First-principles data

| Compound | Symmetry | Method | Theoretical minimum direct band gap [eV] |
|---|---|---|---|
| tetragonal Ba1 Ga2 Te4 | I422 | DFT-HSE06 | 1.54 |
| cubic Lu3 O6 Y1 | Ia$\bar{3}$ | DFT-HSE06 | 5.53 |